DFT results

Q: What does r2SCAN+rVV10 give for Cs3CoCl5 (I4/mcm)?
A: The ΔHf is -1.97 eV atom⁻¹.

Task: estimate the HSE06 hybrid DFT result for TlSrBr3 (No. 62).
Answer: calculated Eg 4.63 eV

Task: estimate the r2SCAN meta-GGA result for ScCoSb (No. 62) (spin-restricted).
Answer: bulk modulus K 115 GPa

Q: What does PBEsol+DMFT at 600 K with a fixed double counting, paramagnetic give for MgFeGe (No. 129) (double counting: fixed, kelvin: 600)?
A: The Eg (DMFT, paramagnetic) is 0.0 eV, the mass enhancement m*/m from DFT+DMFT is 3.8, the electronic specific heat coefficient γ per formula unit from dynamical mean-field theory is 33.3 mJ/(mol K²), the maximum persistent local moment μ_loc (one Cartesian component, paramagnetic DMFT) is 1.6 μ_B and the maximum DMFT instantaneous local moment √⟨m_z²⟩ is 2.22 μ_B.

Task: estimate the HSE06 hybrid DFT result for Cu2NbPN4 (No. 7).
Answer: calculated min. direct gap 2.32 eV

Task: estimate the r2SCAN+rVV10 result for RbBiTi2O6 (No. 107).
Answer: ΔHf -2.68 eV atom⁻¹

Task: estimate the r2SCAN meta-GGA result for tetragonal NiZn.
Answer: bulk modulus K 171 GPa

Q: What does HSE06 hybrid DFT give for Tl2PbMgTe4 (I-42m)?
A: The calculated Eg is 0.50 eV.

Q: What does r2SCAN meta-GGA give for LaCuTe (No. 62)?
A: The net magnetic moment μ is 0.00 μB/atom.

Task: estimate the LDA against the same mixture result for YPt2Al (P63/mmc) (compare: mixture).
Answer: E(compound) − E(competing-phase mixture) in DFT-LDA 15 meV atom⁻¹

Task: estimate the r2SCANh result for CdHfTeO6 (No. 150).
Answer: ΔHf -2.07 eV atom⁻¹

Q: What does r2SCAN meta-GGA give for CuCoO2 delafossite?
A: The calculated min. direct gap is 1.56 eV.

Q: What does HSE06 hybrid DFT give for CsMgAs (No. 198)?
A: The calculated Eg is 1.57 eV.

Task: estimate the r2SCAN meta-GGA result for CaMnBi2 (P4/nmm).
Answer: crystallographic density Dx 7.52 g/cm³, cohesive energy 2.98 eV atom⁻¹ and total DOS at the Fermi energy 0.238 per eV per atom

Task: estimate the r2SCAN+U result for KMnF5 (Immm).
Answer: net magnetic moment μ 0.00 μB/atom

Task: estimate the r2SCAN+U result for NiSnF4 (No. 43).
Answer: ΔHf -2.22 eV atom⁻¹

Q: What does DFT (PBE) give for Ni3Sn-type ZrNi3?
A: The rigidity modulus is 70.6 GPa and the E is 186 GPa.

Task: estimate the r2SCAN meta-GGA result for ZrNS (No. 164).
Answer: net magnetic moment μ 0.00 μB/atom

Q: What does r2SCAN+U give for LiAg2NiSbO5 (No. 12)?
A: The calculated min. direct gap is 1.34 eV.

Q: What does r2SCAN meta-GGA give for SnTe (No. 160)?
A: The ΔHf is -0.27 eV atom⁻¹.
When SnTe (Fm-3m) is measured, the formation enthalpy is -15.04 kcal/mol.

Q: What does a fit to the RPA's screening (on r2SCAN's bands) give for Li2BeP4O12 (No. 114)?
A: The range-separation parameter μ is 1.40 Å⁻¹.

Q: What does r2SCAN+rVV10 give for Pt3PbP (P4/nmm)?
A: The net magnetic moment μ is 0.00 μB/atom.

Q: What does r2SCAN meta-GGA give for LiBiO3 (No. 52)?
A: The ΔHf is -1.33 eV atom⁻¹.

Q: What does r2SCAN+rVV10 give for PdSnTe (No. 198)?
A: The ΔHf is -0.44 eV atom⁻¹.